First-principles data

Mg3BeSe4 (magnesium beryllium selenide) (P-43m); hybrid DFT (HSE06); electron band mass: 0.21 mₑ
CsLuS2O8 (P-3m1); DFT-LDA (remark: doubtful); direction-averaged hole mass mh (harmonic mean): 4.395 mₑ
Ba2Bi2O2S3 (C2/m), -2.25% biaxial strain in the (100) plane, other dimensions held; r²SCAN0; calculated band-gap energy: 3.13 eV
CrMo2Os6Si3 (chromium molybdenum osmium silicide) (Immm); hybrid DFT (HSE06); formation energy from the elements: 0.06 eV/atom